First-principles data

When the surface reaction between Al(CH₃)₃* and WOF₄* giving Al(CH₃)₃F* and WOF₃* on tungsten (110) is calculated with harmonic transition-state theory on optB88-vdW//rev-vdW-DF2 (remark: the same calculation in rev-vdW-DF2 missed its lab check on barriers; further bonds break past the saddle), the log10 of the forward rate constant in s⁻¹ (200 °C, per site at unit coverages) is 10.9, the log10 of the forward rate constant in s⁻¹ (300 °C, per site at unit coverages) is 11.3 and the log10 of the forward rate constant in s⁻¹ (400 °C, per site at unit coverages) is 11.5.
We ran r²SCAN+rVV10 on the reaction Si-H + CH3OH → Si-OCH3 + H2 of one molecule with one Si-H bond in amorphous hydrogenated silicon with 10 at.% hydrogen content (simulated as H₁₂Si₁₀₈) (at one 1.5 Å bond picked as typical, with the attacked Si bonded to H at 1.50, Si at 2.33, Si at 2.35 and Si at 2.48 Å, and the leaving H to 1 Si) (remark: barely checked against measurements; a learned potential made the glass; other bonds change too; probably about 0.2 eV too low, to judge by coupled cluster on molecules; the highest of 2 saddles) and found that its activation barrier (from the molecule's lowest state beside the bond) is 2.36 eV.
We ran HISS + transition-state theory with r²SCAN prefactors on an O vacancy in amorphous Ga-Zn oxide (Ga:Zn = 1:5) (150-atom sample no. 5) (remark: a learned potential made the glass; not checked against measurements) and found that its log10 of the diffusivity's Arrhenius prefactor in cm²/s (charge +2, 100 to 400 °C) is -1.3.
When the reaction Sn(CH3CN)* + CH3CN(g) → Sn(CH3CN)2* at a top Sn atom (originally bonded to 6 F) on SnF4(001) (1.65 nm² cell) is calculated with HSE06-D3(BJ)//r²SCAN+rVV10 (remark: not checked against measurements; a state may be metastable), the reaction energy of the ligand's uptake is -0.56 eV.
We ran TASK on r²SCAN geometries on α-Ga2O3 (R-3c) with In on 3.12% of the Ga sites (1.3×10²¹ cm⁻³) (periodic array of neutral dopants, at the undoped r2SCAN lattice, no spin-orbit coupling) (remark: not checked against measurements) and found that its band velocity relative to the undoped band's (corrected for the array's band folding, conduction band, at the level that one electron per dopant would reach) is 1, its spectral weight kept by the unfolded band (conduction band, at the level that one electron per dopant would reach) is 99 %, its share of the band on In (conduction band, at the level that one electron per dopant would reach) is 2.5 % and its share of the band on the replaced atom before doping (conduction band, at the level that one electron per dopant would reach) is 1.7 %.
We ran PBE0-D3(BJ)//ωB97X-D3(BJ) on the insertion channel of the gas-phase SiF₂ + NiCl₂ reaction leading to Ni(SiClF₂)Cl (remark: the same calculation in ωB97M-V missed its lab check on activation energies; spin-contaminated) and found that its activation enthalpy at 298 K (from separated reactants, singlet path) is 13.9 kJ/mol.
When a gain peak (mostly the O-H stretch of hydrogen-bonded OH bonded to Si; the lower in wavenumber of 2 such) in the infrared difference spectrum (after less before, reacting groups only, field normal to the surface, 20 cm-1 line width) of the step O-HfCl3* + glycol → O-HfCl2(OCH2CH2OH)* + HCl (earlier: HfCl4 binds at O-H and loses Cl as HCl) on (101) surface of α-cristobalite SiO₂ with 4.9 Q³ silanols/nm² (1.6 nm² cell) is calculated with r²SCAN+rVV10 (remark: not checked against measurements; the product may have lower forms), the infrared intensity gained (per cell, as that of one line of the same height) is 260 km/mol.
We ran rev-vdW-DF2 on O on N's site beside O on N's site in free-standing monolayer h-BN (remark: depends on the cell's size; not checked against measurements) and found that its formation energy when neutral (from O2 gas and N2 gas) is 0.65 eV.
We ran r²SCAN+rVV10 on the reaction P(SiH3)3(g) + Cl* → P(SiH3)2* + SiH3Cl(g) (exchange with a surface group; the two bonds swap partners) at a surface Ge atom on Ge(111) surface covered with adsorbed chlorine (1.25 nm² cell) and found that its zero-point correction to the adsorption energy before reaction is 0.00 eV and its zero-point correction to the reaction energy (from the separated reactants to the separated products) is 0.05 eV.
We ran HSE06 on r²SCAN+rVV10 geometries on a polar o-phase (Pca21) ZrO₂ (001) film with 2 layers of metal ions and vacuum on both sides (polar axis c, with 2 H2O taken up on each face per 27 Å² cell) (remark: the same calculation in r2SCAN+rVV10 missed its lab check; includes the effect of the field from its faces' net charge; it may have no barrier to the lower form; rough, as the bare film leaves this phase; only metastable) and found that its energy change from the bare film (per H2O taken up, negative if favorable) is -0.953 eV.
We ran DFT (r2SCAN) on Os migration by the vacancy mechanism in RuAl (Pm-3m) (on Ru's site, paired with a vacancy of Ru) and found that its Bader charge of Os (at the transition state) is -1.99 e, its magnetic moment of Os (at the transition state) is 0 μB, its relaxation volume (at the transition state) is 2.1 Å³ and its shortest Os-Al distance (at the transition state) is 2.40 Å.
When the N–Li complex (N_Se–Li_Zn) in zinc-blende ZnSe (charge -1, C3v symmetry, local vibrational mode: the 2nd highest of 3, shared by the defect's N and Li, 2-fold degenerate) is calculated with HSE06 at r²SCAN's lattice (remark: the cell may be too small), the harmonic wavenumber (64-site cell, one k-point) is 337 cm-1.
When HCOOH* decomposition to HCOO* + H* over Ir(111) in the presence of coadsorbed ethylcyclopentadienyl (EtCp) at 1.2 nm⁻² (1.61 nm² cell) is calculated with rev-vdW-DF2, the O-H distance in the transition state (breaking bond) is 1.40 Å, the magnitude of the transition state's imaginary frequency (rigid slab) is 443 cm-1, the net Bader charge on the adsorbate in the transition state is -0.31 e and the zero-point correction to the forward barrier is -0.15 eV.
We ran r²SCAN on HSE06 geometries on Cr on Al's site in wurtzite AlN (P63mc) (charge -2, spin 5/2, about C3v symmetry, nucleus: Al with 4 N at 1.88 to 1.89 Å, 5.1 Å from the atom with the most spin) (remark: the isotropic part lacks core polarization) and found that its isotropic ²⁷Al hyperfine coupling a is 2.83 MHz and its axial ²⁷Al hyperfine coupling b (A∥ = a + 2b) is 0.28 MHz.
We ran DFT (r2SCAN) on Ta at the Si position in Si₂CN₄ (silicon carbodiimide nitride) (Aea2) and found that its Bader charge of the Ta atom (defect charge +1) is 2.67 e, its Bader charge of the Ta atom (defect charge 0) is 2.31 e, its Bader charge of the Ta atom (defect charge -1) is 2.59 e, its Bader charge of the Ta atom (defect charge -2) is 2.27 e and its Bader charge of the Ta atom (defect charge -3) is 1.96 e.
When [Rh(NH₃)₂(H₂O)₄]³⁺ + NH₃ ⇌ [Rh(NH₃)₃(H₂O)₃]³⁺ + H₂O in water is calculated with ωB97M-V/SMD//B3LYP-D4 with 12 explicit outer waters (remark: this method missed its lab check; the method's mean absolute error on like measurements is 2.5 log units), the log10 of the binding constant at 25 °C is 8.5 and the standard Gibbs energy of reaction at 25 °C is -48.3 kJ/mol.